Relaxed structures from a DFT study of the etch step (*Si)GeH3 → *SiH + GeH2(g) (GeH2 leaving; once the site has reacted with 2 H2) on Si0.5Ge0.5(100)-(2×1), with one H on each dimer atom

They can include metastable forms, forms that only their symmetry keeps from distorting, and reference structures, such as a clean host or a free molecule. Many lattices were held, and may come from another functional. Learned potentials proposed many of the starting structures, and made any amorphous part.

A slab (28 Ge, 28 H and 28 Si atoms), relaxed in r2SCAN+rVV10 with the first 32 atoms held:
84
Lattice="11.0667 0 0 0 11.0667 0 0 0 25" pbc="T T F"
H 3.598 0.842 6.015
H 9.121 0.841 6.005
H 4.704 1.916 6.021
H 10.257 1.954 6.036
H 0.807 3.582 6.037
H 6.372 3.599 6.016
H 1.93 4.685 6.029
H 7.483 4.721 6.046
H 9.133 6.326 6.044
H 3.584 6.371 6
H 4.724 7.489 6.036
H 10.237 7.505 6.044
H 0.831 9.102 6.049
H 6.342 9.119 6.042
H 1.928 10.234 6.016
H 7.467 10.225 6.018
Ge 2.767 0 6.959
Ge 8.3 0 6.959
Si 0 2.767 6.959
Ge 5.533 2.767 6.959
Ge 2.767 5.533 6.959
Si 8.3 5.533 6.959
Si 0 8.3 6.959
Si 5.533 8.3 6.959
Si 1.383 1.383 8.343
Ge 6.917 1.383 8.343
Si 4.15 4.15 8.343
Ge 9.683 4.15 8.343
Si 1.383 6.917 8.343
Si 6.917 6.917 8.343
Ge 4.15 9.683 8.343
Ge 9.683 9.683 8.343
Si 2.731 2.783 9.686
Si 0.052 5.522 9.706
Ge 5.525 5.545 9.722
Ge 2.752 8.282 9.746
Si 8.271 8.292 9.677
Si 5.534 11.051 9.722
Ge 0.004 0.047 9.77
Ge 8.331 2.744 9.791
Ge 9.67 6.91 11.01
Ge 4.09 1.34 11.054
Si 1.377 4.128 11.113
Si 6.928 4.173 11.055
Si 1.397 9.697 11.078
Ge 6.92 9.665 11.126
Si 9.717 1.402 11.235
Ge 4.157 6.933 11.231
Ge 5.522 2.793 12.364
Si 8.273 5.542 12.365
Ge 11.045 8.361 12.4
Si 2.73 10.988 12.474
Si 0.05 2.781 12.56
Ge 2.719 5.49 12.606
Si 5.599 8.298 12.612
Ge 8.318 11.052 12.614
Ge 9.63 4.227 13.844
Si 1.426 1.319 13.851
Ge 6.847 1.47 13.91
Si 6.998 6.838 13.865
Ge 1.215 6.918 13.894
Si 9.737 9.634 13.932
Si 4.286 9.807 13.89
Ge 4.228 4.106 13.954
H 1.993 7.853 14.826
H 3.35 9.012 14.855
Si 5.038 0.562 15.15
Si 6.085 5.071 15.126
Si 10.488 6.025 15.148
Ge 3.248 2.223 15.152
Ge 7.794 3.32 15.155
Ge 8.789 7.785 15.151
Si 0.068 11.023 15.206
H 3.772 7.028 15.859
H 10.292 0.816 16.087
Ge 4.636 8.328 16.108
H 0.955 10.199 16.079
H 5.404 0.193 16.544
H 5.778 5.446 16.536
H 10.861 5.624 16.534
H 2.835 2.564 16.601
H 8.202 2.954 16.6
H 8.352 8.146 16.586
H 3.618 9.006 17.107

A slab (27 Ge, 26 H and 28 Si atoms), relaxed in r2SCAN+rVV10 with the first 32 atoms held:
81
Lattice="11.0667 0 0 0 11.0667 0 0 0 25" pbc="T T F"
H 3.598 0.842 6.015
H 9.121 0.841 6.006
H 4.704 1.916 6.021
H 10.257 1.954 6.036
H 0.807 3.582 6.037
H 6.372 3.599 6.017
H 1.93 4.685 6.029
H 7.483 4.721 6.046
H 9.133 6.326 6.044
H 3.584 6.371 6
H 4.724 7.488 6.036
H 10.237 7.505 6.044
H 0.831 9.102 6.049
H 6.342 9.119 6.042
H 1.928 10.234 6.017
H 7.467 10.225 6.018
Ge 2.767 0 6.959
Ge 8.3 0 6.959
Si 0 2.767 6.959
Ge 5.533 2.767 6.959
Ge 2.767 5.533 6.959
Si 8.3 5.533 6.959
Si 0 8.3 6.959
Si 5.533 8.3 6.959
Si 1.383 1.383 8.343
Ge 6.917 1.383 8.343
Si 4.15 4.15 8.343
Ge 9.683 4.15 8.343
Si 1.383 6.917 8.343
Si 6.917 6.917 8.343
Ge 4.15 9.683 8.343
Ge 9.683 9.683 8.343
Si 2.728 2.791 9.674
Si 0.05 5.525 9.706
Ge 5.526 5.542 9.724
Ge 2.753 8.279 9.747
Si 8.277 8.291 9.69
Si 5.537 11.05 9.719
Ge 11.063 0.045 9.768
Ge 8.332 2.742 9.789
Ge 4.094 1.361 11.026
Ge 9.696 6.922 11.034
Si 1.365 4.119 11.103
Si 6.932 4.171 11.055
Si 1.399 9.702 11.07
Ge 6.912 9.662 11.137
Si 9.713 1.399 11.236
Ge 4.154 6.923 11.236
Ge 5.534 2.78 12.361
Si 8.277 5.545 12.359
Ge 0.03 8.359 12.445
Si 2.733 11.023 12.424
Si 0.04 2.781 12.562
Ge 2.714 5.46 12.594
Si 5.568 8.315 12.621
Ge 8.321 11.049 12.62
Si 1.428 1.319 13.838
Ge 9.609 4.218 13.848
Si 6.987 6.838 13.839
Si 4.175 9.8 13.841
Ge 6.835 1.45 13.927
Ge 4.221 4.078 13.942
Ge 1.249 6.872 13.942
Si 9.744 9.631 13.938
H 3.354 8.993 14.783
H 2.116 7.685 14.919
Si 5.021 0.492 15.124
Si 6.056 5.085 15.11
Ge 8.78 7.777 15.139
Ge 3.257 2.19 15.155
Ge 7.765 3.323 15.165
Si 10.472 6.008 15.154
Si 0.078 11.024 15.202
H 10.317 0.822 16.092
H 0.968 10.201 16.072
H 5.376 0.077 16.512
H 5.712 5.502 16.501
H 10.818 5.608 16.549
H 2.84 2.542 16.601
H 8.177 2.977 16.613
H 8.335 8.137 16.574
